compound	symmetry	system	method	remark	result
Cu2SiS3	No. 44	-1.5% biaxial strain in the (010) plane	r²SCAN+rVV10	-	energy relative to the unstrained cell 4.133 meV/atom; mean in-plane stress, positive in tension -2.595 GPa
Au5Sn	No. 155	+1.5% uniaxial strain along [0001]	r²SCAN+D3(BJ)-ATM+SOC	doubtful: the k-mesh, or the interpolation on it, may be too coarse	energy relative to the unstrained cell 1.454 meV/atom; uniaxial stress, positive in tension 1.742 GPa
KPtO6I	P312	+1.5% biaxial strain in the (11-20) plane, other dimensions held	MACE-MPA-0+D3(BJ) (machine-learned potential)	-	energy relative to the unstrained cell 2.552 meV/atom; mean in-plane stress, positive in tension 1.679 GPa
ZrIrSb	No. 216	-3.6% biaxial strain in the (001) plane	PBEsol	-	energy relative to the unstrained cell 48.09 meV/atom; mean in-plane stress, positive in tension -10.43 GPa
brookite TiO2	Pbca	-0.8% uniaxial strain along [001]	PBEsol	-	energy relative to the unstrained cell 0.450 meV/atom; uniaxial stress, positive in tension -1.679 GPa
ordered In0.5Al0.5Cl3	No. 5	+1% biaxial strain in the (001) plane, other dimensions held	vdW-DF-cx	-	energy relative to the unstrained cell 1.180 meV/atom; mean in-plane stress, positive in tension 0.719 GPa
CaZn2P2	No. 164	+1.5% uniaxial strain along [11-20]	PET-MAD-S 1.6 (machine-learned potential)	-	energy relative to the unstrained cell 1.683 meV/atom; uniaxial stress, positive in tension 1.869 GPa
ordered InP0.5As0.5	No. 160	+3% biaxial strain in the (0001) plane	PBEsol	-	energy relative to the unstrained cell 17.70 meV/atom; mean in-plane stress, positive in tension 3.393 GPa
Cs2AgCl7	No. 139	+0.8% uniaxial strain along [001]	r²SCAN	-	energy relative to the unstrained cell 0.226 meV/atom; uniaxial stress, positive in tension 0.280 GPa
cubic dicalcium silicide	-	+4.5% uniaxial strain along [001], other dimensions held	PBEsol	-	energy relative to the unstrained cell 15.36 meV/atom; uniaxial stress, positive in tension 3.617 GPa
CdZn5S4Se2	P3m1	+2.25% shear strain between [11-20] and [1-100]	Stillinger-Weber (force field)	-	energy relative to the unstrained cell 1.108 meV/atom; shear stress 0.738 GPa
baddeleyite-type hafnium dioxide	-	+2% biaxial strain in the (010) plane	r²SCAN	-	energy relative to the unstrained cell 8.058 meV/atom; mean in-plane stress, positive in tension 6.169 GPa